Calculated properties

Crystal  Space group  Case  Method  Remark  Result
perovskite cell of 8 BaTiO3 units with co-substitution of 4 Ba by La and 4 Ti by Ga  -  1 SQS cell, stress = 0  DFT-LDA  not checked against measurements  energy relative to 0.5 perovskite BaTiO3 + 0.5 perovskite LaGaO3 40.2 meV per formula unit
Ru(0001), with a full layer of H in fcc hollows  -  C atom (in a molecule with no bond to the surface; bonded to 3 H and C; one of 3 alike) of intact adsorbed GaEt3, coverage 0.99 per nm²  r²SCAN on r²SCAN+rVV10 geometries  -  Bader charge of C (ground state) 0.09 e; Bader charge of C (with the core hole, counting its charge) -1.08 e; adsorbate's gain of Bader electrons with the core hole (which overstates the charge transfer) 0.21
polar Pca2₁ Hf0.5Zr0.5O2 containing Ho on 6.25% of cation sites together with compensating O-site vacancies on 1.56% of O sites  -  stress-free, single Hf15Zr15Ho2O63 special quasirandom structure, collective polarization reversal through the Pbcm intermediate with oxygen crossing the cation planes  r2SCAN meta-GGA  not checked against measurements  switching barrier 157.8 meV per formula unit; energy of the reversed state relative to the start, with the dopants left in place 3.7 meV per formula unit; spontaneous polarization (half the charge switched along c) 67.6 μC/cm²
InGaAs2  -  recoiling As atom, CuAu-ordered zinc blende structure, bonded to 2 Ga and 2 In, 144-atom cell at 0 K, kicked about 3° off [111], 70° from pointing at a bonded neighbour, on a line that passes 2.2 Å from the As atom 3.3 Å ahead, one trajectory after a recoil of 9.95 eV  r²SCAN molecular dynamics  -  distance of the struck atom from its site (at 7.44 fs) 0.37 Å; distance of the struck atom from its site (at 9.72 fs) 0.49 Å; distance of the struck atom from its site (at 12.04 fs) 0.60 Å; distance of the struck atom from its site (at 19.2 fs) 0.93 Å; distance of the struck atom from its site (at 26.71 fs) 1.27 Å; distance of the struck atom from its site (at 40.22 fs) 1.82 Å
Ir  Fm-3m  Be on Ir's site at the top of the slip by 1/6[11-2] on (111)  RPBE on r²SCAN geometries  not checked against measurements  segregation energy (on the site near the fault that is lowest in r2SCAN, but not in this method, negative if bound) -0.077 eV
α-cristobalite SiO2(101) with 4.9 single silanols per nm²  -  etch step (*NH)Si(CH3)3 + HF(g) + H2O(g) → *NH2 + H2O(g) + SiF(CH3)3(g) (HF breaking the last Si-N back bond, with H2O as the proton's relay), 1.63 nm² cell  HSE06-D3(BJ)//r²SCAN+rVV10 with a CCSD(T) cluster correction  not checked against measurements; a better way to the gas may need less  desorption energy of both gaseous products 1.18 eV
added lanthanum atom in amorphous SiOₓ at x = 1.75  -  average of the lowest-energy sites of the cells  PBEsol on r²SCAN geometries  not checked against measurements; the glass is a bond-switching model  transition level above valence band (+3/+1) 0.78 eV; transition level above valence band (+1/0) 3.38 eV
dititanium nitride  #136  Br_i diffusion, at the highest-energy transition state for diffusion along [001], Br coordinated by 6 Ti and 6 N  r2SCAN meta-GGA  -  vibrational energy ħω of Br in the fixed host (lower of two modes across the path) 31 meV; vibrational energy ħω of Br in the fixed host (higher of two modes across the path) 41 meV